With HSE06@PBE, we obtain for CdZnSeTe in R3m a computed direct band gap of 1.464 eV.
With MACE-MPA-0 (machine-learned potential), we obtain for InMn₃C in Pm3̄m, cubic a V/N of 12.7 A^3/atom.